DFT results

crystal, space group, system, theory, remark, result
Mo, Im-3m, "O in an interstitial position, preferred site, O with 6 Mo nearest neighbors, H2O as O source and H2 as by-product", r2SCAN+rVV10 on rescaled r2SCAN geometries, the same calculation in r2SCAN missed its lab check on heats of solution, energy of solution ΔE_sol (ZPE not included) 2.19 eV; solution energy with zero-point vibrational energy (ZPVE) evaluated at the r2SCAN level 1.94 eV
amorphous indium gallium zinc oxide with an atomic ratio of In:Ga:Zn = 4:1:1, -, "O atom (bonded to 4 In; to 3 In without the defect; 3.56 Å from the defect) at an O vacancy (charge +2; the missing O was bonded to 3 In and 1 Zn; nearest metals Zn at 2.1 Å, In at 2.4 Å, In at 2.7 Å, In at 2.8 Å and Ga at 3.2 Å)", r²SCAN, such values missed their lab check; a learned potential made the glass; includes a lasting rearrangement of the glass, electric quadrupole coupling constant C_Q of the O-17 nucleus -1.40 MHz; asymmetry parameter η of the electric field gradient tensor 0.89
"fluorinated α-Al2O3(0001), θ(F) = 15.3 nm⁻²", -, "ligand transfer F* + AlCl3 → Cl* + AlFCl2, which hands Cl to a top Al atom (originally bonded to 3 O and 3 F), in-plane supercell area: 1.37 nm2", ωB97M-V//r2SCAN+rVV10, r2SCAN+rVV10 missed its lab check on barriers; a surface atom is also pulled from its site; the product has a lower form, largest cumulative energy rise from any state to a later one on the reaction and desorption pathway 2.96 eV
tetragonal (P42/nmc) HfO2 with Sc on 6.25% of the cation sites and Nb on 6.25% of the cation sites, -, "stress-free, one quasi-random Hf28Sc2Nb2O64 cell", r2SCAN+rVV10, "this method missed its lab check; the tetragonal cell is distorted, and is tetragonal only on average; the cell is held, and may deform if free; linear only in small fields; functionals disagree widely", "one third of the trace of the static dielectric tensor at fixed strain 49.5; smallest principal value of εr^S (static) 18.2; intermediate principal value of the clamped static dielectric tensor 59.9; ε_max^S (static, largest principal value) 70.4"
clean TiN(100), -, "reaction [C6H6N]* + SiH2I2 → I* + [C6H6N]SiH2I* at a full inhibitor layer of aniline (bound by aniline → C6H6N* + ½ H2; 4.5 per nm²), less one molecule per cell,, 1.78 nm² periodic slab model", rev-vdW-DF2//r2SCAN+rVV10, not checked against measurements, transition-state energy referenced to the reactants at infinite separation 0.55 eV; ΔE‡ (from the adsorbed state) 1.24 eV
hydroxylated m-ZrO2(-111) surface (4.5 bridging OH/nm²), -, "reaction [C5H13O2Si]* + HfCl4 → Cl* + [C5H13O2Si]HfCl3* at a full inhibitor layer of trimethoxy(propyl)silane (bound by Si(nPr)(OMe)3 + H* → SiC5H13O2* + CH4O; 2.3 per nm²), 1.33 nm² periodic slab model", optB88-vdW//r2SCAN+rVV10, not checked against measurements; in the adsorbed product the ligand only bridges to the surface; other bonds change too, "final-state energy with products adsorbed, relative to reactants at infinite separation -0.35 eV"
gas-phase dissociative electron attachment e⁻ + PH2(NEtMe) → PH2⁻ + NEtMe, -, -, ωB97M-V//ωB97X-D3(BJ), not checked against measurements, thermochemical onset at 0 K 1.57 eV
clean Si0.5Ge0.5(001)-2×1, -, "reaction AsH3(g) → AsH2* + H* (dissociative adsorption) at the two atoms of one dimer (bare Si and bare Si), 2.46 nm² cell", transition-state theory on RPBE//r2SCAN+rVV10, r2SCAN+rVV10 missed its lab check on barriers; one random arrangement of the alloy, "base-10 logarithm of the rate constant (s⁻¹) at 800 °C, with the adsorbed state as the initial state 9.7; base-10 logarithm of the rate constant (s⁻¹) at 1000 °C, with the adsorbed state as the initial state 10.2"
"clean, 2×1-reconstructed (001) face of silicon", -, "band of the Ge-Si stretch of SiH3 bonded to Ge (mixed with the motion of the slab's own bonds; one mode per cell) at the reacting site after the step SiH4(g) → SiH3* + H* (at neighbouring atoms of two dimers in one row (bare Si and bare Ge)), slab model with a cell area of 2.4 nm²", GGA-PBEsol, the product may have lower forms, average length of the stretching bonds 2.375 Å
In3AlAs4, P-43m, "Sn replacing As, atomically ordered alloy", DD-RSH-CAM, this method missed its lab check on levels, FWHM at 300 K of the luminescence from electron capture by a centre of charge 0 0.24 eV
amorphous InGaZnO4 with 6.9 OH per nm², -, "C atom (in C8H25N4Zr; bonded to 3 H and N; one of 8 alike) of reacted Zr(NMe2)4 (turned into C8H25N4Zr (with H from the slab, on Ga and O)), coverage 0.86 per nm²", HSE06 ΔSCF on r2SCAN+rVV10 geometries, "not checked against measurements; one small patch, and a learned potential made the glass; the surface is metastable, as it has a lower form; other products may be lower", ΔEb(C 1s) vs. gas-phase Zr[N(CH3)2]4 (C bonded to 3 H and N) -0.54 eV
aqueous cleavage of the Si-B bond of Si(OH)3-BH3⁻ (a cluster model of boron-doped silicon) by HF2⁻, -, "direct mechanism with no adduct intermediate, 3 additional explicit waters, etchant concentration 1 mol/L", ωB97M-V/C-PCM//B3LYP-D4, this method missed its lab check; the change with temperature is unreliable; continuum solvation is poor at so high a charge, log10 of the Eyring rate constant per bond (s⁻¹) at 80 °C and 1 M etchant -5.6
SiClF(ads) on the mixed Mo–Si termination of tetragonal MoSi2(110), -, -, rev-vdW-DF2, -, minimum bond length from adsorbed-species silicon to surface molybdenum 2.37 Å; fluorine–silicon bond length in the adsorbate 1.62 Å; silicon–chlorine bond length in the adsorbate 2.09 Å
electron-impact dissociative attachment of NbO(OH)2 gas forming Nb(OH)2 and O⁻, -, -, PBE0-D3(BJ)//ωB97X-D3(BJ), not checked against measurements, thermochemical onset at 0 K 5.70 eV
SiO2 on Si(001), -, Si atom (bonded to 4 Si at 2.38 to 2.47 Å; 0.9 Å into the Si from the interface) in a stack, r2SCAN ΔSCF on HSE06 geometries, atoms' shifts narrowly missed their lab check; one small model of the interface; the frozen core made Si's shifts 12% too large in test molecules, ΔEB(Si 2p) referenced to the average line position inside the silicon 0.32 eV
amorphous SiO2 bearing 4.1 silicon-bound CH3 groups per square nanometer, -, "surface O atom (bonded to Si, and to Ga of the adsorbate; 0.5 Å below the adsorbate-free surface's top heavy atom) beside reacted GaMe3 (split into C2H6Ga (on O) and CH3 (on Si)), coverage 0.69 × 10¹⁴ cm⁻²", r2SCAN ΔSCF on r2SCAN+rVV10 geometries, "its lab check passed, but had no case like this; one small patch, and a learned potential made the glass; other products may be lower", BE(O 1s) relative to E_vac of the surface prior to adsorption (single-line experimental calibration) 535.96 eV; O 1s relative binding energy (substrate line set to zero) -1.37 eV; O 1s BE shift from the substrate line (initial-state part only) -0.93 eV; O 1s final-state shift vs. the substrate line -0.44 eV
4-formula-unit SrTiO3 perovskite supercell with 1 Zr substituted for Ti, -, "fully strained (110) film on SrRuO3, space group P1, axes apc ≤ bpc, single domain, T = 0 K, fixed strain", GGA-PBEsol, "the same calculation in r2SCAN+rVV10 missed its lab check; for one orientation of the dopants; seems to include a switch that may be irreversible; the cell is polar, so this may be a frozen ferroelectric's response; r2SCAN+rVV10 missed a lab check of how strain shifts anatase's soft mode; omits the quantum motion that keeps real SrTiO3 non-polar", out-of-plane induced polarization at 1 MV/cm (softer sense) 23.36 μC/cm²; energy stored per unit volume at a through-thickness field of 1 MV/cm of the softer polarity 5.23 J/cm³
single neon atom on a pristine suspended single-layer 1H-WS2 membrane, -, -, rev-vdW-DF2 on r2SCAN+rVV10 geometries, r2SCAN+rVV10 missed its lab check on the few such cases measured, adsorption energy at the physisorption minimum (negative for binding) -0.046 eV; E(in-pore minimum) − E(sheet) − E(free gas) 8.82 eV
gas-phase reaction MoOF3 + SiH4 → Mo(O)HF2 + SiH3F, -, -, transition-state theory on CCSD(T)//PBE0-D3(BJ), not checked against measurements, log10 of the rate per molecule in s⁻¹ at a co-reactant partial pressure of 100 Pa and 200 °C 0.3; log10 of the rate per molecule in s⁻¹ at a co-reactant partial pressure of 100 Pa and 300 °C 0.6; log10 of the rate per molecule in s⁻¹ at a co-reactant partial pressure of 100 Pa and 400 °C 0.9
"In,Nb-codoped polar orthorhombic ZrO2 (Pca2₁) with 12.5% In and 12.5% Nb on the cation sites", -, "zero external stress, one Zr24In4Nb4O64 SQS supercell, one domain, index 1 for the long axis and 3 for the polar axis, pointing along P relative to fluorite", r²SCAN, not checked against measurements, piezoelectric stress constant e33 -1.90 C/m²; piezoelectric stress constant e31 -3.33 C/m²; piezoelectric stress constant e32 -2.28 C/m²; piezoelectric stress constant e15 -0.49 C/m²; piezoelectric stress constant e24 0.71 C/m²
(21-31) twin boundary in hcp ruthenium containing nitrogen impurities, -, "interstitially segregated, 3.21 solute atoms per square nanometre", r2SCAN + Landauer transport, this method missed its lab check on pure metals' clean boundaries; may not be converged, ΔRA relative to the clean boundary 0.171 fΩ m²; AR 0.938 fΩ m²; mean electron reflectivity 58.7 %; specific Landauer conductance (per unit area) 0.6256 ×10¹⁵ S/m²
clean Ir(111), -, "Cl atom (bonded to 3 Ir of the surface) of reacted MoOCl4 (split into Cl3MoO (on Ir) and Cl (on Ir)), coverage 0.98 × 10¹⁴ cm⁻²", r2SCAN ΔSCF on r2SCAN+rVV10 geometries, not checked against measurements; other products may be lower, "ΔEB(Cl 2p3/2) relative to Mo-bonded Cl in MoOCl4 gas with the surface's pre-adsorption work function added -1.51 eV; Cl 2p3/2 BE shift, initial-state part (adsorbate-free surface WF added, reference: Cl bonded to Mo in gas-phase MoOCl4) 1.34 eV; final-state contribution to the Cl 2p3/2 core-level shift relative to Cl bonded to Mo in gas-phase MoOCl4, with the work function of the adsorbate-free surface added -2.85 eV"
gaseous Ni(C2Me2)(CO)2, -, name: (2-butyne)dicarbonylnickel, ωB97X-D3(BJ), -, Hirshfeld partial charge on nickel -0.01 e; Hirshfeld charge on the 2-butyne ligand -0.01 e; Hirshfeld charge on each CO ligand 0.00 e
an antiparallel bilayer of MgCl2 on H-MoTe2 in AbA AcB stacking, -, "sites lettered from the bottom, anions in capitals, strained to a common lattice", HSE06-D3(BJ) on r2SCAN+rVV10 geometries, "not checked against measurements; sensitive to the layer spacing, which this method didn't relax", total energy referenced to the AbA BaC-stacked structure 80.80 meV per unit cell